Computed values

Calculations on a neutral antimony-site vacancy in Sc₁₀Sn₃Sb₃ (P-62m) (supercell size: 32 atoms) with r²SCAN yield a mean density of states in a window of roughly ±0.4 eV centred on EF of 0.865 states/eV per atom.
With LAK, we obtain for neutral antisite palladium on the lithium sublattice in LiPd₂ (Fd-3m) (supercell size: 24 atoms) a mean density of states in a window of roughly ±0.4 eV centred on EF of 0.551 states/eV per atom.
With MS-PBEl, we obtain for ZrTa₂MoGe₂ (Fmm2) a mean density of states in a window of roughly ±0.4 eV centred on EF of 0.686 states/eV per atom.
Calculations on manganese replacing iridium (next to 6 Gd and 3 In) in GdIrIn (P31m) (1 in every 9 substituted) with PBEsol yield a mean density of states in a window of roughly ±0.4 eV centred on EF of 0.792 states/eV per atom, a DOS spin polarization near EF of -12.32 %, a total magnetization of the cell of 66.81 Bohr magnetons and a highest spin magnetic moment among all atomic sites of 6.981 Bohr magnetons.
With HSE06, we obtain for a silicon substitutional (site 1 of 2) in 4H-Ag (P6₃/mmc) (1 in every 36 substituted) a mean density of states in a window of roughly ±0.4 eV centred on EF of 0.236 states/eV per atom.
With r2SCAN+D3(BJ), we obtain for Ta5Nb2MoC8 (C2/m) a mean density of states in a window of roughly ±0.4 eV centred on EF of 0.317 states/eV per atom.
Calculations on Cu substituting for Mn (5-fold site) in Mn3N2 (P4/mmm) (1 in 24) with r²SCAN yield a mean density of states in a window of roughly ±0.4 eV centred on EF of 0.296 states/eV per atom, a DOS spin polarization near EF of 3.99 %, a total magnetization of the cell of 4.68 Bohr magnetons and a highest spin magnetic moment among all atomic sites of 3.549 Bohr magnetons.
Calculations on tantalum replacing niobium in 3R-NbSe₂ (doped with 14.3% tantalum) with LDA (remark: doubtful: the cells may differ in a second way, such as a distortion that only some of them made, so their differences needn't come from the stated change) yield a mean density of states in a window of roughly ±0.4 eV centred on EF of 0.704 states/eV per atom.